crystal & symmetry & case & theory & remark & result \\
\hline
Mg2ZnO3 & #164 & +2% strain along the [0001] axis, no transverse cell relaxation & DFT (LDA) & - & E_strain 3.929 meV atom⁻¹; applied uniaxial stress (σ > 0 for tension) 6.807 GPa \\
CoIr2NiSi4 & #6 & ε_biax = -1.5% in the (001) plane, all other strains zero & SevenNet-0 (machine-learned potential) & - & E_strain 8.306 meV atom⁻¹; mean in-plane stress (negative in compression) -6.916 GPa \\
K2SnCl6 & #14 & +0.8% isotropic strain within the (010) plane & PET-OMat-S (machine-learned potential) & - & E_strain 0.136 meV atom⁻¹; mean in-plane stress (negative in compression) 0.087 GPa \\
Al2TaNbN4O2 & P1 & +2% biaxial strain in the (001) plane, other dimensions held & DFT-PBE & - & E_strain 9.701 meV atom⁻¹; mean in-plane stress (negative in compression) 4.861 GPa \\
Ta2Mo2O11 & R-3m & +2.25% uniaxial strain along [11-20], other dimensions held & PBE+D3(BJ) & - & E_strain 3.359 meV atom⁻¹; applied uniaxial stress (σ > 0 for tension) 3.401 GPa \\
Ta2O5 & Cmmm & -2% uniaxial strain along [010] & DFT-PBE & - & E_strain 4.897 meV atom⁻¹; applied uniaxial stress (σ > 0 for tension) -5.413 GPa \\
Sr2TiSnO6 & #99 & +0.75% isotropic strain within the (001) plane & DFT (LDA) & - & E_strain 1.455 meV atom⁻¹; mean in-plane stress (negative in compression) 2.764 GPa \\
α-AgSbS2 & #15 & -1.5% axial strain in the [001] direction & MACE-MPA-0 (machine-learned potential) & - & E_strain 0.541 meV atom⁻¹; applied uniaxial stress (σ > 0 for tension) -0.467 GPa \\
Hf3ZrS4Se4 & #156 & +2.4% isotropic strain within the (0001) plane & PET-OMat-S+D3(BJ) (machine-learned potential) & - & E_strain 11.72 meV atom⁻¹; mean in-plane stress (negative in compression) 3.259 GPa \\
CoAgAl & #107 & -1.6% axial strain in the [001] direction & PET-OMAD-S (machine-learned potential) & - & E_strain 0.917 meV atom⁻¹; applied uniaxial stress (σ > 0 for tension) -1.321 GPa \\
westerveldite (FeAs) & - & ε_biax = +1.5% in the (100) plane, all other strains zero & SevenNet-l3i5 (machine-learned potential) & - & E_strain 4.307 meV atom⁻¹; mean in-plane stress (negative in compression) 3.314 GPa \\
FeAsS & #14 & +2% isotropic strain within the (100) plane & PET-MAD-S 1.6 (machine-learned potential) & - & E_strain 12.91 meV atom⁻¹; mean in-plane stress (negative in compression) 6.940 GPa \\
rutile FeF2 & #136 & +1% axial strain in the [100] direction & PET-OMat-S (machine-learned potential) & - & E_strain 0.184 meV atom⁻¹; applied uniaxial stress (σ > 0 for tension) 0.472 GPa \\
InGaAl2N4 & #111 & ε_biax = +1% in the (001) plane, all other strains zero & PET-OMAD-S (machine-learned potential) & - & E_strain 2.806 meV atom⁻¹; mean in-plane stress (negative in compression) 3.692 GPa \\
Ge2STe & #6 & -1% isotropic strain within the (001) plane & DFT-PBEsol & - & E_strain 1.912 meV atom⁻¹; mean in-plane stress (negative in compression) -1.186 GPa \\
Cu3Zn2Al5 & #8 & +1.2% axial strain in the [001] direction & PET-OMAD-S (machine-learned potential) & - & E_strain 0.464 meV atom⁻¹; applied uniaxial stress (σ > 0 for tension) 0.842 GPa \\
ZrHfO4 & #119 & -1.5% isotropic strain within the (001) plane & PET-MAD-S 1.6 (machine-learned potential) & - & E_strain 5.316 meV atom⁻¹; mean in-plane stress (negative in compression) -3.976 GPa \\
Mn2SSe & C222 & +1.12% shear strain between [001] and [100] & SevenNet-l3i5 (machine-learned potential) & doubtful & E_strain 0.127 meV atom⁻¹; σ_shear 0.149 GPa \\
Cu4In3GaO8 & #164 & -0.75% isotropic strain within the (0001) plane & MACE-MPA-0 (machine-learned potential) & - & E_strain 0.929 meV atom⁻¹; mean in-plane stress (negative in compression) -1.484 GPa \\
Hf2Zr5CN6 & #8 & -2.4% isotropic strain within the (001) plane & PET-OMat-S (machine-learned potential) & - & E_strain 20.15 meV atom⁻¹; mean in-plane stress (negative in compression) -11.57 GPa \\
Na6AsPS4Se4 & #1 & -0.5% isotropic strain within the (001) plane & PET-OMAD-S+D3(BJ) (machine-learned potential) & - & E_strain 0.158 meV atom⁻¹; mean in-plane stress (negative in compression) -0.256 GPa \\
alpha-PbO2-type SnO2 & - & -2.25% axial strain in the [100] direction & DFT-PBEsol & - & E_strain 2.528 meV atom⁻¹; applied uniaxial stress (σ > 0 for tension) -2.902 GPa \\
Se & #152 & +2% isotropic strain within the (0001) plane & DFT (LDA) & - & E_strain 2.050 meV atom⁻¹; mean in-plane stress (negative in compression) 0.782 GPa \\
ScCdInO4 & #74 & -1.5% axial strain in the [100] direction & MACE-MPA-0 (machine-learned potential) & - & E_strain 1.384 meV atom⁻¹; applied uniaxial stress (σ > 0 for tension) -2.137 GPa \\